Relaxed structures from a DFT study of HfCp(NMe2)3 adsorbed on fluorinated rutile SnO2(110), with 4.7 terminal F and 4.7 bridging F per nm²

They can include metastable forms and reference structures, such as a clean host or a free molecule. Learned potentials proposed many of the starting structures, and made any amorphous part.

A slab (C11F24H23HfN3O84Sn48), relaxed in r2SCAN+rVV10 with the first 78 atoms held:
194
Lattice="11.7086 0 0 4.0184 10.9974 0 0 0 38" pbc="T T F"
F 2.622 1.834 5.001
F 5.241 3.667 5.001
F 7.865 5.499 5.001
F 10.487 7.33 5.001
F 13.108 9.16 5.001
F 4.019 10.996 5
F 7.162 0.92 5.77
F 9.783 2.751 5.77
F 12.404 4.586 5.769
F 3.317 6.419 5.77
F 5.939 8.251 5.77
F 8.559 10.085 5.769
Sn 11.705 0.003 6.897
Sn 2.618 1.837 6.897
Sn 5.239 3.67 6.898
Sn 7.86 5.502 6.898
Sn 10.481 7.336 6.897
Sn 13.102 9.168 6.897
O 9.626 0.186 7.003
O 4.697 1.655 7.011
O 12.247 2.019 7.004
O 7.318 3.487 7.01
O 3.159 3.853 7.006
O 9.939 5.321 7.011
O 5.781 5.686 7.006
O 12.559 7.154 7.012
O 8.402 7.519 7.005
O 3.473 8.987 7.01
O 11.023 9.352 7.005
O 6.094 10.82 7.011
Sn 5.851 0.004 7.1
Sn 8.472 1.837 7.101
Sn 11.093 3.67 7.098
Sn 13.714 5.503 7.1
Sn 4.627 7.336 7.1
Sn 7.248 9.169 7.099
O 7.161 0.921 8.353
O 9.782 2.755 8.352
O 12.402 4.587 8.352
O 3.316 6.42 8.352
O 5.937 8.254 8.352
O 8.558 10.087 8.352
O 11.704 0.006 8.982
O 2.617 1.838 8.983
O 5.239 3.671 8.984
O 7.86 5.503 8.984
O 10.481 7.336 8.983
O 13.102 9.17 8.983
Sn 1.308 0.92 10.277
Sn 3.929 2.753 10.277
Sn 6.55 4.586 10.278
Sn 9.171 6.419 10.278
Sn 11.792 8.252 10.277
Sn 14.413 10.085 10.277
O 9.217 0.771 10.363
Sn 7.162 0.921 10.416
O 5.106 1.071 10.364
O 11.839 2.604 10.364
Sn 9.783 2.753 10.415
O 7.727 2.903 10.363
O 2.751 4.437 10.364
Sn 12.404 4.586 10.414
O 10.348 4.736 10.364
O 5.373 6.27 10.362
Sn 3.317 6.42 10.415
O 12.969 6.569 10.362
O 7.994 8.103 10.363
Sn 5.938 8.252 10.415
O 3.882 8.402 10.363
O 10.614 9.936 10.362
Sn 8.559 10.085 10.415
O 6.503 10.235 10.362
O 11.706 0.004 11.594
O 2.618 1.837 11.595
O 5.239 3.671 11.595
O 7.86 5.504 11.595
O 10.482 7.336 11.595
O 13.102 9.169 11.594
O 7.165 0.921 12.462
O 9.785 2.754 12.464
O 12.405 4.586 12.465
O 3.316 6.418 12.466
O 5.936 8.249 12.463
O 8.558 10.084 12.46
Sn 11.706 0.003 13.627
Sn 2.619 1.836 13.626
Sn 5.24 3.67 13.628
Sn 7.861 5.502 13.629
Sn 10.482 7.334 13.627
Sn 13.104 9.168 13.626
O 9.65 0.153 13.708
O 4.675 1.687 13.709
O 12.271 1.984 13.712
O 7.296 3.52 13.707
O 3.185 3.818 13.713
O 9.916 5.353 13.71
O 5.806 5.652 13.711
O 12.537 7.186 13.713
O 8.426 7.484 13.709
O 3.451 9.018 13.707
O 11.048 9.317 13.71
O 6.071 10.851 13.708
Sn 5.853 0.004 13.764
Sn 8.476 1.838 13.774
Sn 11.095 3.669 13.778
Sn 13.715 5.502 13.779
Sn 4.627 7.334 13.778
Sn 7.246 9.165 13.769
O 7.16 0.92 15.081
O 9.782 2.752 15.091
O 12.404 4.585 15.091
O 3.319 6.418 15.093
O 5.94 8.252 15.09
O 8.561 10.084 15.076
O 2.62 1.832 15.706
O 5.244 3.67 15.711
O 7.86 5.5 15.711
O 10.478 7.333 15.708
O 13.109 9.168 15.707
O 15.724 10.995 15.709
Sn 1.304 0.919 16.942
Sn 3.928 2.755 16.941
Sn 11.798 8.247 16.935
Sn 6.552 4.587 16.955
Sn 9.172 6.412 16.95
Sn 14.416 10.081 16.953
O 9.239 0.731 17.093
Sn 7.164 0.918 17.148
O 5.082 1.099 17.102
O 11.858 2.568 17.089
O 7.702 2.931 17.094
O 2.777 4.403 17.09
O 10.325 4.764 17.1
O 5.401 6.241 17.106
O 12.947 6.598 17.088
O 8.021 8.068 17.096
O 3.864 8.434 17.099
O 10.641 9.899 17.086
Sn 8.564 10.078 17.135
O 6.488 10.269 17.093
Sn 9.783 2.75 17.17
Sn 12.405 4.583 17.168
Sn 3.318 6.418 17.17
Sn 5.94 8.253 17.167
F 0.002 0 18.306
F 2.605 1.836 18.299
F 5.242 3.664 18.305
F 7.863 5.503 18.307
F 10.489 7.338 18.3
F 13.099 9.16 18.301
F 7.155 0.907 19.074
F 9.759 2.716 19.087
F 12.411 4.574 19.081
F 3.318 6.423 19.083
F 5.971 8.308 19.09
F 8.582 10.076 19.064
H 4.526 1.428 19.669
H 2.509 0.107 20.425
H 10.157 8.146 20.432
H 12.785 10.605 20.418
C 4.612 1.756 20.715
H 7.562 8.681 20.745
H 4.009 2.665 20.832
H 5.661 1.993 20.881
H 7.935 1.69 21.228
H 12.303 9.069 21.159
C 2.725 0.492 21.436
C 9.643 8.206 21.378
C 12.543 10.111 21.366
C 8.268 8.501 21.544
N 4.143 0.707 21.585
H 2.168 1.43 21.55
H 13.444 10.142 21.994
N 11.44 10.787 22.011
C 7.723 1.205 22.189
H 6.37 10.758 22.153
Hf 9.524 10.425 22.53
H 6.89 1.733 22.674
C 10.215 8.022 22.658
H 8.598 1.338 22.84
H 11.248 7.791 22.866
C 7.995 8.508 22.934
H 7.035 8.699 23.391
C 9.195 8.209 23.624
H 3.333 0.249 24.427
N 5.43 0.184 24.461
H 9.314 8.141 24.695
H 7.484 0.127 24.847
C 4.163 0.365 25.126
C 6.544 0.315 25.365
H 4.085 1.371 25.562
H 6.585 1.324 25.8
H 8.049 10.641 25.948
H 10.48 10.607 26.207

A slab (C11F24H23HfN3O84Sn48), relaxed in r2SCAN+rVV10 with the first 78 atoms held:
194
Lattice="11.7086 0 0 4.0184 10.9974 0 0 0 38" pbc="T T F"
F 2.622 1.834 5.001
F 5.241 3.667 5.001
F 7.865 5.499 5.001
F 10.487 7.33 5.001
F 13.108 9.16 5.001
F 4.019 10.996 5
F 7.162 0.92 5.77
F 9.783 2.751 5.77
F 12.404 4.586 5.769
F 3.317 6.419 5.77
F 5.939 8.251 5.77
F 8.559 10.085 5.769
Sn 11.705 0.003 6.897
Sn 2.618 1.837 6.897
Sn 5.239 3.67 6.898
Sn 7.86 5.502 6.898
Sn 10.481 7.336 6.897
Sn 13.102 9.168 6.897
O 9.626 0.186 7.003
O 4.697 1.655 7.011
O 12.247 2.019 7.004
O 7.318 3.487 7.01
O 3.159 3.853 7.006
O 9.939 5.321 7.011
O 5.781 5.686 7.006
O 12.559 7.154 7.012
O 8.402 7.519 7.005
O 3.473 8.987 7.01
O 11.023 9.352 7.005
O 6.094 10.82 7.011
Sn 5.851 0.004 7.1
Sn 8.472 1.837 7.101
Sn 11.093 3.67 7.098
Sn 13.714 5.503 7.1
Sn 4.627 7.336 7.1
Sn 7.248 9.169 7.099
O 7.161 0.921 8.353
O 9.782 2.755 8.352
O 12.402 4.587 8.352
O 3.316 6.42 8.352
O 5.937 8.254 8.352
O 8.558 10.087 8.352
O 11.704 0.006 8.982
O 2.617 1.838 8.983
O 5.239 3.671 8.984
O 7.86 5.503 8.984
O 10.481 7.336 8.983
O 13.102 9.17 8.983
Sn 1.308 0.92 10.277
Sn 3.929 2.753 10.277
Sn 6.55 4.586 10.278
Sn 9.171 6.419 10.278
Sn 11.792 8.252 10.277
Sn 14.413 10.085 10.277
O 9.217 0.771 10.363
Sn 7.162 0.921 10.416
O 5.106 1.071 10.364
O 11.839 2.604 10.364
Sn 9.783 2.753 10.415
O 7.727 2.903 10.363
O 2.751 4.437 10.364
Sn 12.404 4.586 10.414
O 10.348 4.736 10.364
O 5.373 6.27 10.362
Sn 3.317 6.42 10.415
O 12.969 6.569 10.362
O 7.994 8.103 10.363
Sn 5.938 8.252 10.415
O 3.882 8.402 10.363
O 10.614 9.936 10.362
Sn 8.559 10.085 10.415
O 6.503 10.235 10.362
O 11.706 0.004 11.594
O 2.618 1.837 11.595
O 5.239 3.671 11.595
O 7.86 5.504 11.595
O 10.482 7.336 11.595
O 13.102 9.169 11.594
O 7.176 0.928 12.454
O 9.797 2.76 12.471
O 12.406 4.585 12.477
O 3.318 6.417 12.477
O 5.926 8.241 12.471
O 8.549 10.075 12.453
Sn 11.707 0.003 13.631
Sn 2.617 1.836 13.629
Sn 5.24 3.67 13.626
Sn 7.864 5.504 13.63
Sn 10.482 7.333 13.629
Sn 13.105 9.167 13.627
Sn 5.852 0.004 13.715
O 9.65 0.156 13.733
O 4.676 1.683 13.714
O 12.271 1.984 13.745
O 7.299 3.521 13.728
O 3.185 3.815 13.747
O 9.918 5.353 13.734
O 5.808 5.651 13.75
O 12.535 7.188 13.745
O 8.425 7.487 13.728
O 3.451 9.02 13.739
O 11.045 9.319 13.723
O 6.072 10.849 13.725
Sn 8.488 1.848 13.76
Sn 11.099 3.673 13.797
Sn 13.715 5.501 13.79
Sn 4.624 7.332 13.799
Sn 7.234 9.158 13.757
O 7.15 0.92 15.059
O 9.771 2.751 15.128
O 12.403 4.585 15.125
O 3.314 6.419 15.121
O 5.948 8.265 15.127
O 8.564 10.096 15.057
O 2.635 1.804 15.735
O 5.26 3.636 15.723
O 7.88 5.503 15.736
O 10.463 7.344 15.736
O 13.094 9.187 15.727
O 4.023 10.996 15.739
Sn 6.552 4.596 16.948
Sn 11.803 8.233 16.949
Sn 1.305 0.92 16.981
Sn 3.922 2.761 16.958
Sn 9.18 6.413 16.995
Sn 14.419 10.076 16.969
Sn 7.167 0.914 17.077
O 2.777 4.403 17.135
O 5.399 6.244 17.135
O 12.951 6.592 17.141
Sn 8.565 10.079 17.073
O 9.212 0.725 17.185
O 5.094 1.089 17.211
O 11.853 2.566 17.158
Sn 9.783 2.751 17.207
O 7.68 2.905 17.203
Sn 12.409 4.58 17.204
O 10.326 4.76 17.178
Sn 3.32 6.416 17.198
O 8.041 8.095 17.19
Sn 5.939 8.25 17.208
O 3.865 8.431 17.154
O 10.635 9.91 17.158
O 6.522 10.277 17.211
F 2.62 1.833 18.348
F 5.247 3.692 18.307
F 7.853 5.495 18.346
F 13.082 9.169 18.331
F 15.72 10.995 18.349
F 10.491 7.364 18.358
F 9.697 2.686 19.146
F 12.436 4.569 19.136
F 3.311 6.416 19.13
F 5.99 8.278 19.14
F 7.036 0.746 19.196
F 8.812 10.144 19.19
H 6.34 2.735 20.04
H 3.946 1.558 20.409
H 6.921 10.548 20.594
H 2.67 3.82 20.664
H 13.369 8.811 20.674
H 13.089 10.548 20.739
Hf 10.047 10.698 20.728
H 8.389 1.995 20.824
C 4.377 2.483 20.775
C 3.711 3.644 20.906
H 11.594 7.284 20.893
C 5.839 2.733 21.017
N 11.411 9.355 21.247
C 12.852 9.6 21.227
C 4.645 4.686 21.335
H 4.374 5.727 21.435
C 5.875 4.167 21.484
H 10.035 7.788 21.562
C 11.11 7.97 21.597
C 7.093 10.243 21.626
H 6.782 4.708 21.71
H 6.62 9.261 21.742
N 6.534 1.682 21.824
C 7.995 1.95 21.839
N 8.515 10.166 21.932
H 13.255 9.622 22.248
H 8.192 2.904 22.334
H 6.582 10.952 22.292
H 8.494 1.159 22.399
H 11.473 7.734 22.606
H 4.946 1.591 23.205
C 6.028 1.701 23.216
C 8.717 9.636 23.269
H 8.254 8.645 23.369
H 9.78 9.534 23.5
H 6.298 2.647 23.692
H 6.473 0.877 23.772
H 8.264 10.286 24.032

A slab (C11F24H23HfN3O84Sn48), relaxed in r2SCAN+rVV10 with the first 78 atoms held:
194
Lattice="11.7086 0 0 4.0184 10.9974 0 0 0 38" pbc="T T F"
F 2.622 1.834 5.001
F 5.241 3.667 5.001
F 7.865 5.499 5.001
F 10.487 7.33 5.001
F 13.108 9.16 5.001
F 4.019 10.996 5
F 7.162 0.92 5.77
F 9.783 2.751 5.77
F 12.404 4.586 5.769
F 3.317 6.419 5.77
F 5.939 8.251 5.77
F 8.559 10.085 5.769
Sn 11.705 0.003 6.897
Sn 2.618 1.837 6.897
Sn 5.239 3.67 6.898
Sn 7.86 5.502 6.898
Sn 10.481 7.336 6.897
Sn 13.102 9.168 6.897
O 9.626 0.186 7.003
O 4.697 1.655 7.011
O 12.247 2.019 7.004
O 7.318 3.487 7.01
O 3.159 3.853 7.006
O 9.939 5.321 7.011
O 5.781 5.686 7.006
O 12.559 7.154 7.012
O 8.402 7.519 7.005
O 3.473 8.987 7.01
O 11.023 9.352 7.005
O 6.094 10.82 7.011
Sn 5.851 0.004 7.1
Sn 8.472 1.837 7.101
Sn 11.093 3.67 7.098
Sn 13.714 5.503 7.1
Sn 4.627 7.336 7.1
Sn 7.248 9.169 7.099
O 7.161 0.921 8.353
O 9.782 2.755 8.352
O 12.402 4.587 8.352
O 3.316 6.42 8.352
O 5.937 8.254 8.352
O 8.558 10.087 8.352
O 11.704 0.006 8.982
O 2.617 1.838 8.983
O 5.239 3.671 8.984
O 7.86 5.503 8.984
O 10.481 7.336 8.983
O 13.102 9.17 8.983
Sn 1.308 0.92 10.277
Sn 3.929 2.753 10.277
Sn 6.55 4.586 10.278
Sn 9.171 6.419 10.278
Sn 11.792 8.252 10.277
Sn 14.413 10.085 10.277
O 9.217 0.771 10.363
Sn 7.162 0.921 10.416
O 5.106 1.071 10.364
O 11.839 2.604 10.364
Sn 9.783 2.753 10.415
O 7.727 2.903 10.363
O 2.751 4.437 10.364
Sn 12.404 4.586 10.414
O 10.348 4.736 10.364
O 5.373 6.27 10.362
Sn 3.317 6.42 10.415
O 12.969 6.569 10.362
O 7.994 8.103 10.363
Sn 5.938 8.252 10.415
O 3.882 8.402 10.363
O 10.614 9.936 10.362
Sn 8.559 10.085 10.415
O 6.503 10.235 10.362
O 11.706 0.004 11.594
O 2.618 1.837 11.595
O 5.239 3.671 11.595
O 7.86 5.504 11.595
O 10.482 7.336 11.595
O 13.102 9.169 11.594
O 7.163 0.921 12.465
O 9.782 2.755 12.465
O 12.403 4.59 12.465
O 3.315 6.421 12.466
O 5.935 8.251 12.465
O 8.559 10.085 12.463
Sn 11.706 0.005 13.627
Sn 2.617 1.838 13.628
Sn 5.238 3.67 13.628
Sn 7.859 5.503 13.628
Sn 10.48 7.335 13.625
Sn 13.103 9.17 13.624
O 9.65 0.154 13.713
O 4.673 1.687 13.714
O 12.271 1.987 13.712
O 7.294 3.521 13.717
O 3.183 3.82 13.715
O 9.914 5.354 13.718
O 5.804 5.652 13.716
O 12.536 7.188 13.719
O 8.425 7.485 13.712
O 3.45 9.021 13.716
O 11.046 9.318 13.715
O 6.072 10.852 13.715
Sn 5.85 0.005 13.768
Sn 8.473 1.838 13.774
Sn 11.093 3.67 13.773
Sn 13.714 5.504 13.777
Sn 4.625 7.335 13.777
Sn 7.247 9.168 13.77
O 7.159 0.919 15.088
O 9.784 2.753 15.092
O 12.401 4.587 15.09
O 3.316 6.419 15.095
O 5.941 8.251 15.089
O 8.563 10.08 15.087
O 11.707 0.01 15.713
O 2.616 1.838 15.715
O 5.237 3.667 15.715
O 7.855 5.507 15.717
O 10.472 7.339 15.712
O 13.101 9.176 15.709
Sn 11.793 8.25 16.932
Sn 14.416 10.088 16.946
Sn 1.308 0.923 16.956
Sn 3.924 2.756 16.954
Sn 6.544 4.588 16.952
Sn 9.168 6.417 16.951
O 9.23 0.734 17.103
O 5.078 1.099 17.1
O 11.861 2.574 17.104
O 7.704 2.941 17.097
O 2.772 4.407 17.104
O 10.321 4.767 17.117
O 5.392 6.239 17.111
O 12.94 6.601 17.093
O 8.019 8.073 17.114
O 3.86 8.437 17.092
O 10.64 9.904 17.129
O 6.485 10.27 17.106
Sn 7.157 0.933 17.152
Sn 9.783 2.748 17.163
Sn 12.405 4.585 17.159
Sn 3.313 6.423 17.171
Sn 5.934 8.254 17.155
Sn 8.556 10.086 17.152
F 11.704 0.004 18.308
F 2.621 1.834 18.315
F 5.24 3.665 18.312
F 7.854 5.509 18.322
F 10.484 7.331 18.315
F 13.11 9.159 18.303
F 7.117 0.954 19.083
F 9.769 2.711 19.083
F 12.401 4.601 19.083
F 3.282 6.444 19.089
F 5.951 8.269 19.077
F 8.582 10.084 19.093
H 10.967 9.776 19.671
H 10.243 4.904 20.038
H 11.668 8.317 20.434
H 7.338 6.706 20.506
C 11.373 9.35 20.594
H 12.158 6.185 20.823
H 12.251 9.959 20.84
H 5.429 0.182 20.916
H 7.346 9.324 20.891
H 8.747 4.86 20.988
C 9.831 4.918 21.049
H 10.205 4.012 21.542
C 7.34 7.187 21.472
N 10.371 9.466 21.618
C 7.345 8.585 21.679
N 10.251 6.11 21.761
C 11.711 6.193 21.823
C 9.958 10.831 21.824
H 6.812 0.482 21.96
H 12.041 7.111 22.336
H 12.133 5.346 22.379
Hf 9.512 7.746 22.61
C 7.34 6.552 22.734
H 9.286 10.917 22.676
H 7.353 5.487 22.91
C 7.331 8.815 23.078
H 7.309 9.782 23.56
C 7.329 7.561 23.735
H 11.528 6.166 24.471
N 10.415 7.948 24.457
H 7.316 7.399 24.802
H 9.379 9.737 24.862
C 11.318 7.024 25.108
C 10.069 9.04 25.342
H 12.271 7.509 25.361
H 10.963 9.608 25.634
H 10.884 6.653 26.047
H 9.597 8.675 26.266

A slab (C11F24H23HfN3O84Sn48), relaxed in r2SCAN+rVV10 with the first 78 atoms held:
194
Lattice="11.7086 0 0 4.0184 10.9974 0 0 0 38" pbc="T T F"
F 2.622 1.834 5.001
F 5.241 3.667 5.001
F 7.865 5.499 5.001
F 10.487 7.33 5.001
F 13.108 9.16 5.001
F 4.019 10.996 5
F 7.162 0.92 5.77
F 9.783 2.751 5.77
F 12.404 4.586 5.769
F 3.317 6.419 5.77
F 5.939 8.251 5.77
F 8.559 10.085 5.769
Sn 11.705 0.003 6.897
Sn 2.618 1.837 6.897
Sn 5.239 3.67 6.898
Sn 7.86 5.502 6.898
Sn 10.481 7.336 6.897
Sn 13.102 9.168 6.897
O 9.626 0.186 7.003
O 4.697 1.655 7.011
O 12.247 2.019 7.004
O 7.318 3.487 7.01
O 3.159 3.853 7.006
O 9.939 5.321 7.011
O 5.781 5.686 7.006
O 12.559 7.154 7.012
O 8.402 7.519 7.005
O 3.473 8.987 7.01
O 11.023 9.352 7.005
O 6.094 10.82 7.011
Sn 5.851 0.004 7.1
Sn 8.472 1.837 7.101
Sn 11.093 3.67 7.098
Sn 13.714 5.503 7.1
Sn 4.627 7.336 7.1
Sn 7.248 9.169 7.099
O 7.161 0.921 8.353
O 9.782 2.755 8.352
O 12.402 4.587 8.352
O 3.316 6.42 8.352
O 5.937 8.254 8.352
O 8.558 10.087 8.352
O 11.704 0.006 8.982
O 2.617 1.838 8.983
O 5.239 3.671 8.984
O 7.86 5.503 8.984
O 10.481 7.336 8.983
O 13.102 9.17 8.983
Sn 1.308 0.92 10.277
Sn 3.929 2.753 10.277
Sn 6.55 4.586 10.278
Sn 9.171 6.419 10.278
Sn 11.792 8.252 10.277
Sn 14.413 10.085 10.277
O 9.217 0.771 10.363
Sn 7.162 0.921 10.416
O 5.106 1.071 10.364
O 11.839 2.604 10.364
Sn 9.783 2.753 10.415
O 7.727 2.903 10.363
O 2.751 4.437 10.364
Sn 12.404 4.586 10.414
O 10.348 4.736 10.364
O 5.373 6.27 10.362
Sn 3.317 6.42 10.415
O 12.969 6.569 10.362
O 7.994 8.103 10.363
Sn 5.938 8.252 10.415
O 3.882 8.402 10.363
O 10.614 9.936 10.362
Sn 8.559 10.085 10.415
O 6.503 10.235 10.362
O 11.706 0.004 11.594
O 2.618 1.837 11.595
O 5.239 3.671 11.595
O 7.86 5.504 11.595
O 10.482 7.336 11.595
O 13.102 9.169 11.594
O 7.162 0.923 12.466
O 9.782 2.751 12.465
O 12.407 4.586 12.464
O 3.319 6.421 12.467
O 5.935 8.254 12.467
O 8.557 10.088 12.465
Sn 11.703 0.002 13.623
Sn 2.619 1.838 13.62
Sn 5.242 3.673 13.625
Sn 7.862 5.504 13.629
Sn 10.482 7.336 13.629
Sn 13.101 9.167 13.628
O 9.648 0.152 13.713
O 4.675 1.69 13.718
O 12.27 1.985 13.714
O 7.298 3.522 13.714
O 3.186 3.82 13.713
O 9.918 5.354 13.715
O 5.808 5.655 13.713
O 12.537 7.185 13.716
O 8.427 7.486 13.715
O 3.448 9.018 13.716
O 11.047 9.317 13.713
O 6.069 10.853 13.719
Sn 5.853 0.005 13.775
Sn 8.472 1.837 13.778
Sn 11.094 3.669 13.768
Sn 13.718 5.504 13.773
Sn 4.628 7.336 13.782
Sn 7.246 9.168 13.774
O 7.165 0.918 15.097
O 9.787 2.754 15.092
O 12.405 4.583 15.085
O 3.316 6.417 15.099
O 5.94 8.251 15.098
O 8.562 10.082 15.087
O 11.69 0.001 15.706
O 2.615 1.846 15.7
O 5.247 3.685 15.706
O 7.867 5.507 15.718
O 10.482 7.336 15.719
O 13.096 9.165 15.717
Sn 1.306 0.915 16.918
Sn 3.936 2.757 16.925
Sn 6.555 4.594 16.956
Sn 9.172 6.424 16.961
Sn 11.789 8.251 16.961
Sn 14.406 10.08 16.951
O 9.24 0.741 17.121
O 5.082 1.109 17.085
O 11.861 2.566 17.113
O 7.707 2.938 17.102
O 2.775 4.399 17.1
Sn 12.407 4.584 17.146
O 10.336 4.771 17.117
O 5.4 6.245 17.118
O 12.943 6.594 17.121
O 8.018 8.077 17.123
O 3.854 8.431 17.111
O 10.634 9.904 17.114
O 6.479 10.271 17.079
Sn 7.16 0.923 17.173
Sn 9.777 2.758 17.16
Sn 3.32 6.417 17.176
Sn 5.936 8.258 17.175
Sn 8.558 10.09 17.151
F 2.613 1.827 18.289
F 5.243 3.672 18.292
F 7.869 5.503 18.315
F 10.483 7.334 18.322
F 13.1 9.167 18.316
F 4.021 10.993 18.299
F 7.126 0.939 19.095
F 9.799 2.778 19.09
F 12.463 4.507 19.086
F 3.308 6.37 19.098
F 5.933 8.32 19.099
F 8.527 10.177 19.075
H 11.995 2.2 19.752
H 2.881 3.632 19.978
H 4.418 1.37 20.059
H 1.097 0.766 20.48
C 12.115 1.591 20.655
C 4.375 2.163 20.793
C 3.565 3.327 20.757
H 11.113 1.199 20.872
H 11.87 4.261 21.061
H 7.317 9.42 21.148
H 8.718 10.403 21.555
N 12.574 2.431 21.727
C 11.765 3.601 21.934
C 3.824 4.079 21.932
C 5.118 2.192 21.995
H 10.705 3.327 21.986
C 7.81 9.964 21.96
H 3.373 5.033 22.167
H 5.151 9.898 22.201
H 5.834 1.446 22.307
N 6.941 10.989 22.503
Hf 2.75 1.973 22.685
C 4.779 3.38 22.702
H 8.081 9.24 22.742
H 12.063 4.127 22.84
C 5.694 10.419 23
H 1.003 0.2 23.396
H 5.188 3.694 23.651
H 5.871 9.706 23.817
H 2.316 4.469 24.349
N 2.391 2.386 24.66
C 2.269 3.741 25.161
H 2.521 0.417 25.385
H 13.023 3.887 25.685
C 2.377 1.433 25.751
H 3.072 3.98 25.873
H 1.426 1.469 26.303
H 3.178 1.647 26.473

The free adsorbate (C11H23HfN3), relaxed in r2SCAN+rVV10:
38
C11H23HfN3
Hf -0.307 -0.012 0
C -2.46 -0.749 -1.161
C -2.385 -1.506 0.035
C -2.498 -0.615 1.122
C -2.641 0.695 0.6
C -2.629 0.609 -0.811
H -2.397 -1.136 -2.167
H -2.246 -2.574 0.103
H -2.466 -0.876 2.169
H -2.746 1.598 1.185
H -2.708 1.437 -1.499
C 2.118 -1.595 -0.592
N 0.685 -1.58 -0.852
C 0.316 -2.735 -1.636
H 2.418 -2.496 -0.037
H 2.692 -1.582 -1.53
H 2.421 -0.726 -0.003
H -0.753 -2.751 -1.841
H 0.843 -2.747 -2.602
H 0.578 -3.672 -1.12
C 1.337 1.318 2.342
N 0.6 0.188 1.824
C 0.497 -0.866 2.809
H 1.432 2.095 1.583
H 0.849 1.759 3.226
H 2.352 1.026 2.653
H -0.06 -0.55 3.706
H -0.01 -1.743 2.395
H 1.491 -1.197 3.146
C -0.081 2.936 -0.708
N 0.415 1.608 -0.998
C 1.312 1.623 -2.134
H -0.63 3.369 -1.559
H -0.755 2.927 0.154
H 0.74 3.628 -0.467
H 1.669 0.616 -2.353
H 2.186 2.264 -1.946
H 0.817 2.011 -3.037
